Computed values

At the HSE06 on r2SCAN+rVV10 geometries level, wurtzite Al₀.₇₅Sc₀.₂₅N carrying Hf on the cation sublattice at 8.33% site occupancy and C on the anion sublattice at 8.33% site occupancy (stress-free, one quasi-random Al32Sc12Hf4C4N44 cell, uniform polarization reversal through the layered hexagonal structure) (remark: not checked against measurements) shows a switching barrier of 95.9 meV per formula unit. At the PBEsol level, the polar Pca2₁ phase of Hf₀.₅Zr₀.₅O₂ with 3.12 cat.% Pb and compensating vacancies on 1.56% of O sites (stress-free, one quasi-random Zr16Hf15PbO63 cell, uniform polarization reversal through the tetragonal structure) (remark: not checked against measurements) shows a switching barrier of 62.2 meV per formula unit, an energy of the reversed state relative to the start, with the dopants left in place of 38.3 meV per formula unit and a spontaneous polarization (half the charge switched along c) of 49.1 μC/cm². At the PBEsol level, AlN (wurtzite), B content 25% of all cation sites, adjacent basal planes filled in turn by B (stress-free, Al36B12N48 cell, lowest unconstrained path found for polarization reversal in 48 formula units) (remark: not checked against measurements) shows a switching barrier of 63.5 meV per formula unit. At the HSE06 on r2SCAN+rVV10 geometries level, polar Pca2₁ orthorhombic HfO₂ ((101) film at +1% biaxial strain, uniform polarization reversal with oxygen crossing the cation planes, through Pbcm) (remark: not checked against measurements) shows a switching barrier of 213.9 meV per formula unit. According to r2SCAN+rVV10, polar orthorhombic ZrO₂ with C substituting for 6.25% of the cations (stress-free, one quasi-random Zr30C2O64 cell, lowest unconstrained path found for polarization reversal in 32 formula units) (remark: not checked against measurements) has a switching barrier of 60.3 meV per formula unit. According to r²SCAN, polar orthorhombic Hf₀.₅Zr₀.₅O₂ with Si substituting for 6.25% of the cations ((111) film at 0% biaxial strain, one quasi-random Hf15Zr15Si2O64 cell, uniform polarization reversal through the tetragonal structure) (remark: not checked against measurements; the tetragonal structure is distorted) has a switching barrier of 20.3 meV per formula unit, an energy of the reversed state relative to the start, with the dopants left in place of 8.4 meV per formula unit and a spontaneous polarization (half the charge switched along c) of 41.9 μC/cm². At the r²SCAN level, wurtzite AlN containing 8.33 at.% gadolinium relative to total cations ((0001) film at -3% biaxial strain, one quasi-random Al44Gd4N48 cell, uniform polarization reversal through the layered hexagonal structure) (remark: not checked against measurements) shows a switching barrier of 631.4 meV per formula unit and an energy of the reversed state relative to the start, with the dopants left in place of 0.8 meV per formula unit. According to r2SCAN+rVV10, the polar Pca2₁ phase of ZrO₂ with 3.12 cat.% Ba and compensating vacancies on 1.56% of O sites ((111) film at +3% biaxial strain, one quasi-random Zr31BaO63 cell, uniform polarization reversal with the polar and spacer layers swapping roles) (remark: not checked against measurements; the band's highest image may be no saddle) has a switching barrier of 24.4 meV per formula unit. According to PBEsol, polar orthorhombic (Pca21) ZrO2 with Ce on 6.25% of the cation sites ((001) film at 0% biaxial strain, one quasi-random Zr30Ce2O64 cell, uniform polarization reversal with the polar and spacer layers swapping roles) (remark: not checked against measurements) has a switching barrier of 32.4 meV per formula unit, an energy of the reversed state relative to the start, with the dopants left in place of 0.0 meV per formula unit and a spontaneous polarization (half the charge switched along c) of 51.3 μC/cm². According to PBEsol, wurtzite AlN with Zn on 8.33% of the cation sites and Zr on 8.33% of the cation sites (stress-free, one quasi-random Al40Zn4Zr4N48 cell, uniform polarization reversal through the layered hexagonal structure) (remark: not checked against measurements) has a switching barrier of 155.4 meV per formula unit, an energy of the reversed state relative to the start, with the dopants left in place of 0.6 meV per formula unit and a spontaneous polarization (half the charge switched along c) of 123.8 μC/cm². At the r²SCAN level, Pca2₁ HfO₂ with 3.12% Ta on cation sites and 1.56% N on anion sites (stress-free, one quasi-random Hf31TaO63N cell, uniform polarization reversal with the polar and spacer layers swapping roles) (remark: not checked against measurements; another path to the same state is lower) shows a switching barrier of 61.3 meV per formula unit. According to r²SCAN, wurtzite AlN alloyed with Mg and Ta at 16.7% and 8.33% of the cation sites, respectively ((0001) film at +1% biaxial strain, one quasi-random Al36Mg8Ta4N48 cell, uniform polarization reversal through the layered hexagonal structure) (remark: not checked against measurements) has a switching barrier of 255.2 meV per formula unit, an energy of the reversed state relative to the start, with the dopants left in place of 6.5 meV per formula unit and a spontaneous polarization (half the charge switched along c) of 122.1 μC/cm². At the HSE06 on r2SCAN+rVV10 geometries level, yttrium- and cerium-doped Pca2_1 Hf₀.₅Zr₀.₅O₂ with the two dopants on 6.25% and 3.12% of the cation sites respectively and 1.56% of the O sites vacant for charge compensation (stress-free, one quasi-random Zr15Hf14Y2CeO63 cell, uniform polarization reversal with the polar and spacer layers swapping roles) (remark: not checked against measurements) shows a switching barrier of 41.5 meV per formula unit. According to HSE06 on r2SCAN+rVV10 geometries, the polar Pca2₁ phase of Hf₀.₅Zr₀.₅O₂ with 6.25 cat.% Er and compensating vacancies on 1.56% of O sites (stress-free, one quasi-random Hf15Zr15Er2O63 cell, uniform polarization reversal with the polar and spacer layers swapping roles) (remark: not checked against measurements) has a switching barrier of 46.5 meV per formula unit. At the PBEsol level, the polar Pca2₁ phase of ZrO₂ with 3.12 cat.% Sr and compensating vacancies on 1.56% of O sites ((001) film at -2% biaxial strain, one quasi-random Zr31SrO63 cell, uniform polarization reversal through the tetragonal structure) (remark: not checked against measurements) shows a switching barrier of 36.7 meV per formula unit, an energy of the reversed state relative to the start, with the dopants left in place of 28.5 meV per formula unit and a spontaneous polarization (half the charge switched along c) of 53.1 μC/cm². At the r2SCAN+rVV10 level, aluminum- and yttrium-doped Pca2_1 Hf₀.₅Zr₀.₅O₂ with the two dopants on 6.25% and 6.25% of the cation sites respectively and 3.12% of the O sites vacant for charge compensation (stress-free, one quasi-random Hf14Zr14Al2Y2O62 cell, uniform polarization reversal with oxygen crossing the cation planes, through Pbcm) (remark: not checked against measurements) shows a switching barrier of 147.4 meV per formula unit, an energy of the reversed state relative to the start, with the dopants left in place of 7.6 meV per formula unit and a spontaneous polarization (half the charge switched along c) of 77.6 μC/cm². At the LDA level, wurtzite Al₀.₇₅Sc₀.₂₅N containing 16.7 at.% yttrium relative to total cations ((0001) film at -2% biaxial strain, one quasi-random Al28Sc12Y8N48 cell, uniform polarization reversal through the layered hexagonal structure) (remark: not checked against measurements) shows a switching barrier of 298.8 meV per formula unit and an energy of the reversed state relative to the start, with the dopants left in place of -2.7 meV per formula unit. According to r²SCAN, cation-deficient wurtzite GaN with 2.08% of cation sites vacant to compensate O on 6.25% of anion sites (stress-free, Ga47N45O3 cell, uniform polarization reversal through the layered hexagonal structure) (remark: not checked against measurements) has a switching barrier of 456.7 meV per formula unit and an energy of the reversed state relative to the start, with the dopants left in place of 0.0 meV per formula unit. At the r²SCAN level, wurtzite AlN with Sc on 50% of the cation sites, with the dopants filling whole columns along c (stress-free, Al24Sc24N48 cell, uniform polarization reversal through the layered hexagonal structure) (remark: not checked against measurements) shows a switching barrier of 50.1 meV per formula unit and an energy of the reversed state relative to the start, with the dopants left in place of -0.1 meV per formula unit. At the HSE06 on r2SCAN+rVV10 geometries level, wurtzite GaN alloyed with Mg and Nb at 8.33% and 4.17% of the cation sites, respectively (stress-free, one quasi-random Ga42Mg4Nb2N48 cell, uniform polarization reversal through the layered hexagonal structure) (remark: not checked against measurements) shows a switching barrier of 391.6 meV per formula unit. At the LDA level, polar orthorhombic (Pca21) ZrO2 with Sc on 6.25% of the cation sites and compensating vacancies on 1.56% of the O sites ((111) film at +1% biaxial strain, one quasi-random Zr30Sc2O63 cell, lowest unconstrained path found for polarization reversal in 32 formula units) (remark: not checked against measurements) shows a switching barrier of 22.5 meV per formula unit. At the PBEsol level, polar orthorhombic (Pca21) HfO2 with Sr on 3.12% of the cation sites and compensating vacancies on 1.56% of the O sites ((001) film at -1% biaxial strain, one quasi-random Hf31SrO63 cell, uniform polarization reversal through the tetragonal structure) (remark: not checked against measurements; the tetragonal structure is distorted) shows a switching barrier of 69.2 meV per formula unit, an energy of the reversed state relative to the start, with the dopants left in place of 29.6 meV per formula unit and a spontaneous polarization (half the charge switched along c) of 52.4 μC/cm². At the PBEsol level, wurtzite GaN with B on 4.17% of the cation sites ((0001) film at +1% biaxial strain, one quasi-random Ga46B2N48 cell, uniform polarization reversal through the layered hexagonal structure) (remark: not checked against measurements) shows a switching barrier of 476.7 meV per formula unit and an energy of the reversed state relative to the start, with the dopants left in place of 0.0 meV per formula unit. According to r²SCAN, wurtzite GaN alloyed with Ca and Hf at 8.33% and 8.33% of the cation sites, respectively (stress-free, one quasi-random Ga40Ca4Hf4N48 cell, lowest unconstrained path found for polarization reversal in 48 formula units) (remark: not checked against measurements) has a switching barrier of 88.5 meV per formula unit.